First-principles data

| Crystal | System | Theory | Remark | C_Q(²H) [MHz] | ηQ |
|---|---|---|---|---|---|
| non-crystalline InGaZnO4 | H atom (neighbours Zn at 1.72 Å (which has 3 O), In at 1.91 Å (4 O); nearest O at 2.51 and 2.58 Å) at an O vacancy holding one H (charge -1; as H on metal; the missing O was bonded to 3 In and 1 Zn; nearest metals In at 2.1 Å, Zn at 2.3 Å, In at 2.5 Å, In at 2.8 Å and Ga at 3.0 Å) | LAK on r2SCAN geometries | such values missed their lab check, which had only other elements; a learned potential made the glass; it may ionize in a larger cell; metals trap two of the electrons, and in HSE06 such forms are almost never as stable as charge +1; includes a lasting rearrangement of the glass | 0.049 | 0.54 |